Ru(0001), with a quarter layer of O in hcp hollows (2×2), surface Ru atom (bonded to 9 Ru, and to N of the adsorbate; 1.1 Å below the adsorbate-free surface's top heavy atom) beside reacted SiH3(NEt2) (split into C4H11NSi (on O and Ru) and 2 × H (on Ru)), coverage 0.99 per nm²
functional: r²SCAN on r²SCAN+rVV10 geometries
remark: other products may be lower
initial-state Bader charge of Ru (no core hole): 0.14 e
q_Bader(Ru) with the core hole (hole charge included): -0.16 e